First-principles data

| compound | space group | case | functional | remark | result |
|---|---|---|---|---|---|
| freestanding monolayer h-BN | - | one impact of a neutral 35 eV Ar atom, incident along the normal, aimed at a point 0.1 Å from the middle of the widest gap between the top atoms, on a line that passes 1.35 Å from N at the top and 1.38 Å from B at the top, slab at 0 K | r2SCAN molecular dynamics | not checked against measurements; one trajectory, not a mean | number of the slab's bonds left broken 0.00 |
| SiH3 adsorbed on Si-terminated Mo3Si(110) precovered with 17.7 F per nm² | - | 1.35 nm² cell | rev-vdW-DF2 | the surface itself rearranges; the layer rearranges into a higher form than its reference, and a lower one may exist | shortest bond from adsorbate Si to surface Si 2.40 Å; longest Si-H bond length within the adsorbate 1.49 Å |
| monoclinic hafnium oxide | No. 14 | pair made of a Ti dopant on a Hf site and an interstitial Li atom, in its lowest form at each charge | r²SCAN | the supercell may bias an open shell's anisotropy; not checked against measurements | slope of the formation energy with tensile biaxial strain in the (001) plane (charge 0) 1 meV/%; slope of the formation energy with tensile strain under uniaxial stress along [100] (charge 0) -13 meV/% |
| gaseous Zr(NMe2)3(O2CH)⁻ | - | doublet, anion of: tris(dimethylamido)(formato)zirconium | ωB97X-D3(BJ) | the ion is at best metastable | Hirshfeld spin population on the formato ligand 0.08 |
| adsorbed SiH3SiH2 on Mo(321) with preadsorbed N(CH3)2 at 3.6 per nm² | - | 1.11 nm² cell | RPBE//rev-vdW-DF2 | the same calculation in rev-vdW-DF2 missed its lab check on clean surfaces; an adsorbed state may be short-lived; an adsorbate has partly split | change in adsorption energy from the clean surface (positive if weaker) 3.16 eV |
| CuAu-I ordered InGaAs2 | P-4m2 | C on As's site next to interstitial H, In and Ga in alternate (001) planes (the real alloy is mostly random), charge 0, Cs symmetry, atom: the defect's C, with 1 H, 1 Ga and 2 In as neighbours | r²SCAN | the structure may be metastable in r2SCAN | single-atom (Einstein) wavenumber (stiffest axis, with all other atoms held) 861 cm-1; single-atom (Einstein) wavenumber (middle axis, with all other atoms held) 591 cm-1; single-atom (Einstein) wavenumber (softest axis, with all other atoms held) 553 cm-1 |
| aqueous cleavage of the Si-Sb bond of Si(OH)3-SbH2 (a cluster model of antimony-doped silicon) by water | - | 3 further explicit waters, in pure water, associative path | ωB97M-V/SMD//B3LYP-D4 | this method missed its lab check | Gibbs energy of the product complex relative to the separated reactants (25 °C) -69.8 kJ/mol |
| free-standing (110)-cut membrane of rutile-structured GeO2 (P42/mnm) comprising 4 cationic layers | - | 2×1 cell, with 2 HF taken up on each face per 36 Å² cell | r2SCAN+rVV10 | not checked against measurements | surface stress along the cell's 5.75 Å edge (positive if tensile) -0.36 N/m; surface stress perpendicular to the cell's 5.75 Å edge (positive if tensile) 1.97 N/m; magnitude of the shear surface stress along the cell's 5.75 Å edge 0.00 N/m |
| amorphous hydrogenated silicon carbonitride (a-SiCN:H) containing 21 at.% hydrogen (Si46N32C26H28 model) | - | reaction Si-H + HBr → Si-Br + H2 of one molecule with one Si-H bond, at one 1.49 Å bond picked as typical, with the attacked Si bonded to 1 H, 1 N and 2 C, and the leaving H to 1 Si | transition-state theory on r2SCAN+rVV10 | not checked against measurements; the glass is a bond-switching model; this glass's gap and easiest reactions may be those of defects; no tunnelling or back reaction | log10 of the rate constant in s⁻¹ (once the molecule is beside the bond, 400 °C) 10.5; log10 of the rate per bond in s⁻¹ (in equilibrium with the gas at 1 bar, 400 °C) -7.8; log10 of the rate constant in s⁻¹ (once the molecule is beside the bond, 900 °C) 11.5; log10 of the rate per bond in s⁻¹ (in equilibrium with the gas at 1 bar, 900 °C) -2.1 |
| gallium zinc oxide (amorphous, 1 Ga per 5 Zn) | - | O atom (bonded to 4 Zn; 2.69 Å from the defect) at an O vacancy holding one H (charge +1; as H on metal; the missing O was bonded to 5 Zn; nearest metals Zn at 2.1 Å, Zn at 2.1 Å, Zn at 2.4 Å, Zn at 2.4 Å and Zn at 2.8 Å) | LAK on r2SCAN geometries | such values missed their lab check; a learned potential made the glass | quadrupole coupling C_Q of ¹⁷O -3.00 MHz |
| β-Si3N4(0001) surface with 6.0 NH2/nm² and 6.0 NH/nm² | - | reaction N-H* + Ga(NMe2)3 → N-Ga(NMe2)2* + HNMe2 (first ligand exchange), 1.50 nm² cell | transition-state theory on HSE06-D3(BJ)//r2SCAN+rVV10 | r2SCAN+rVV10 missed its lab check on barriers; the products lie above the transition state | log10 of the rate constant of crossing the barrier in s⁻¹ (from the adsorbed state, 100 °C) 5.9; log10 of the rate constant of crossing the barrier in s⁻¹ (from the adsorbed state, 200 °C) 7.3; log10 of the rate constant of crossing the barrier in s⁻¹ (from the adsorbed state, 300 °C) 8.3; log10 of the rate constant of crossing the barrier in s⁻¹ (from the adsorbed state, 400 °C) 9.0 |
| unsupported (010) thin film of β-phase (C2/m) Ga2O3 with a thickness of 10 cation layers | - | indexed on a 12.2 × 3.0 × 5.8 Å cell, with 2 H2O taken up on each face per 69 Å² cell | PBEsol on r2SCAN+rVV10 geometries | not checked against measurements; sensitive to the arrangement of H | magnitude of the difference between its faces' vacuum levels 1.19 eV |
| Si0.5Ge0.5(100)-(2×1), with one Cl on each dimer atom | - | etch step (*Si)GeCl3 + Cl(g) → *Si• + GeCl4(g) (Cl• breaking the last Ge-Si back bond, from the Ge side; once the site has reacted with 2 Cl2), at a site where one Ge atom starts bonded to Cl at 2.17, Cl at 2.18, Cl at 2.19, Si at 2.53 Å, 1.22 nm² cell | rev-vdW-DF2//r2SCAN+rVV10 | not checked against measurements; includes the strain of a crowded layer; one random arrangement of the alloy; without the halogen atom's spin-orbit coupling | adsorption energy before reaction (negative if bound) -0.45 eV; reaction energy (from the separated reactants to the separated products) -3.55 eV; reaction energy (from the separated reactants to the adsorbed products, before desorption) -3.88 eV |
| the gas-phase oxidative addition Pt(CH3)2(CO)2 + Si2H6 → Pt(SiH3)2(CH3)2(CO)2 | - | - | transition-state theory with Eckart tunneling on PBE0-D3(BJ)//ωB97X-D3(BJ) | the same calculation in ωB97M-V missed its lab check on rates; may be far slower at low pressure | log10 of the rate constant in cm³ molecule⁻¹ s⁻¹ (100 °C, high-pressure limit) -26.9; log10 of the rate constant in cm³ molecule⁻¹ s⁻¹ (200 °C, high-pressure limit) -24.4; log10 of the rate constant in cm³ molecule⁻¹ s⁻¹ (300 °C, high-pressure limit) -22.8; log10 of the rate constant in cm³ molecule⁻¹ s⁻¹ (400 °C, high-pressure limit) -21.6 |
| oxygen vacancy close to the interface between amorphous SiO2 and (-201) β-Ga2O3 | - | 6.1 Å into the β-Ga2O3 from interface 1, at a site bonded to 4 Ga | HSE | one site in one model; a metastable level; this method missed its lab check; includes rebonding | vertical level above valence band of β-Ga2O3 (charge +1 to 0) 4.50 eV; relaxation energy after the vertical transition (charge +1 to 0) 1.70 eV; vertical level above valence band of β-Ga2O3 (charge 0 to +1) 1.44 eV; relaxation energy after the vertical transition (charge 0 to +1) 1.37 eV; mass-weighted displacement ΔQ between the charge states (+1/0) 10.5 amu^½ Å |
| one Sc atom on free-standing graphene with a six-atom hole (one ring) whose 6 rim atoms each carry one F | - | at the transition state for passing through | r2SCAN+rVV10 | - | deformation energy of the sheet 2.51 eV |
| amorphous In-Ga-Zn oxide (In:Ga:Zn = 3:2:1) | - | defect-free | r2SCAN with semicore states | such values missed their lab check, which had only other elements; a learned potential made the glass | mean size of the quadrupole coupling C_Q of ¹¹⁵In (mean over 8 quenched samples) 223 MHz; mean size of the quadrupole coupling C_Q of ¹¹⁵In (lowest of 8 quenched samples) 206 MHz; mean size of the quadrupole coupling C_Q of ¹¹⁵In (highest of 8 quenched samples) 240 MHz; scatter (1σ) of the mean size of the quadrupole coupling C_Q of ¹¹⁵In (over 8 quenched samples) 13 MHz |
| 2H-aluminum nitride | - | pair made of a Ca dopant on an Al site and a Ca dopant on an Al site, charge -1, spin 1/2, about Cs symmetry, nucleus: Ca with 4 N at 2.18 to 2.24 Å, part of the defect, 2.21 Å from the atom with the most spin | DD-PBE0 on HSE06 geometries | the isotropic part lacks core polarization | isotropic ⁴³Ca hyperfine coupling a -10.6 MHz; axial ⁴³Ca hyperfine coupling b (A∥ = a + 2b) -6.36 MHz |
| shorted metal-ferroelectric-metal structure of Pca2_1 HfO2(001) with W(110) as top and bottom electrodes | - | 8 cation planes thick, bcc W strained to fit the film, abrupt single-domain model, polarization counted from cubic fluorite, with 1/2 O removed and 1/2 N added for each outermost cation at its top interface, polarized away from the top interface | r2SCAN+rVV10 | not checked against measurements | out-of-plane polarization in the film's middle as a share of the bulk's 108 % |
| indium zinc oxide (amorphous, 1 In per 3 Zn) | - | Zn atom (bonded to 4 O; 3.53 Å from the defect) at an O vacancy holding one H (charge +1; as H on metal; the missing O was bonded to 1 In and 3 Zn; nearest metals Zn at 2.0 Å, Zn at 2.1 Å, In at 2.4 Å, Zn at 2.8 Å and Zn at 3.4 Å) | LAK on r2SCAN geometries | such values missed their lab check; a learned potential made the glass | quadrupole coupling C_Q of ⁶⁷Zn 16.5 MHz |
| ZnInGaO4 | R3m | La on Ga's site, ordered model, neutral | HSE06 (partly with r2SCAN force constants) + T-matrix | not checked against measurements; the real, disordered material conducts heat much less well | lowest resonant phonon-scattering frequency (sharp or broad, from the scattering phase shifts) 2.0 THz |
| Mo3Al | Pm-3n | Ru migration by the vacancy mechanism, on Mo's site, paired with a vacancy of Mo | r²SCAN | - | Bader charge of Ru (at the transition state) -1.33 e; magnetic moment of Ru (at the transition state) 0 μB; relaxation volume (at the transition state) -2.3 Å³; shortest Ru-Mo distance (at the transition state) 2.43 Å; shortest Ru-Al distance (at the transition state) 2.65 Å |
| SiF3(SiH3) + NH2OH → SiF3(ONH2) + SiH4 (in water) | - | undissociated molecules at 1 mol/L in pure water, no explicit solvent | ωB97M-V/SMD//B3LYP-D4 | checked against only a few measurements | Gibbs energy of reaction at 25 °C -101.6 kJ/mol; electronic energy of reaction -99.6 kJ/mol |
| SiH3CH3* dissociation into SiH2CH3* and H* on the Si-terminated (112) surface of tetragonal WSi2 with 18.5 preadsorbed W atoms per nm² | - | 1.24 nm² cell | harmonic transition-state theory on r2SCAN+rVV10//rev-vdW-DF2 | the same calculation in rev-vdW-DF2 missed its lab check on clean surfaces' barriers; the barrier may be far too high, as the path may not begin at the reactant's lowest pose; the layer is metastable; the barrier may be far too high, as the top wasn't joined to the reactant; no saddle, as the path falls straight to the products | log10 of the reaction probability per collision from the gas (300 °C) 0.0 |
| gas-phase dissociative ionization e⁻ + In(OH)(Me-amd)2 → In(OH)(Me-amd) + Me-amd⁺ (rearranged) + 2 e⁻ | - | Me-amd: N,N'-dimethylacetamidinato | ωB97M-V//ωB97X-D3(BJ) | not checked against measurements | thermochemical threshold energy at 0 K 11.48 eV |
| clean CoSi2(111) (Si-Co-Si trilayer at the surface) after uptake of 0.9 N/nm² | - | reaction N(g) → N(surface), 1.10 nm² cell | rev-vdW-DF2//r2SCAN+rVV10 | not checked against measurements; a rebuilt layer, which a real surface needn't reach; r2SCAN+rVV10's magnetism here may be an artefact | mean reaction energy (from zero up to this coverage) -5.19 eV |
| α-Al2O3(0001) after hydroxylation, with 5.1 OH/nm² in terminal and 5.1 OH/nm² in bridging positions | - | N atom (in C9H24HfN3; bonded to 2 C and Hf; one of 3 alike) of the adsorbed product of the step O-H* + Hf(NEtMe)4 → O-Hf(NEtMe)3* + HNEtMe, coverage 0.73 per nm² | r2SCAN+rVV10 | the product may have lower forms | shortest bond length N-C 1.45 Å; longest bond length N-C 1.46 Å; bond length N-Hf 2.02 Å; height above the adsorbate-free surface's top heavy atom 2.4 Å |
| zinc-blende indium phosphide | No. 216 | As dopant on an In site, charge +1, spin 1/2, about Td symmetry, nucleus: In with 4 P at 2.55 to 2.61 Å, 2.61 Å from the atom with the most spin, mean of 12 alike | r2SCAN on HSE06 geometries | - | net spin on the atom (in its Voronoi cell) 0.004 electrons |
| wurtzite gallium nitride | - | pair made of a Be dopant on a Ga site and an O dopant on a N site, in its lowest form at each charge | r²SCAN | not checked against measurements | relaxation volume (charge 0) -6.1 Å³; slope of the formation energy with tensile biaxial strain in the (001) plane (charge 0) 169 meV/%; slope of the formation energy with tensile strain under uniaxial stress along [100] (charge 0) 57 meV/% |
| indium gallium oxide (amorphous, 2 In per 1 Ga) | - | 48 In atoms, defect-free, quenched sample 3 | r²SCAN | not checked against measurements; a learned potential made the glass | standard deviation over atoms of the initial-state In 1s shift 0.27 eV; lowest initial-state In 1s binding-energy shift (relative to their mean) -0.56 eV; highest initial-state In 1s binding-energy shift (relative to their mean) 0.63 eV |
| the reaction BH2OC(CF3)(CHC(CF3)(O))* → BHOC(CF3)(CHC(CF3)(O))* + H* on Ir(211) | - | - | rev-vdW-DF2 | this method missed its lab check; a bond is so stretched that an adsorbate may be little more than its pieces; a lower, chelated state may have been missed; the barrier may be far too high, as the path may not begin at the reactant's lowest pose | activation barrier from the adsorbed reactant 0.27 eV |
| gallium zinc oxide (amorphous, 1 Ga per 1 Zn) | - | O atom (bonded to 3 Ga at 1.84 to 1.91 Å), defect-free, quenched sample 3 | LAK on r2SCAN geometries | such values missed their lab check; a learned potential made the glass | quadrupole coupling C_Q of ¹⁷O 5.13 MHz |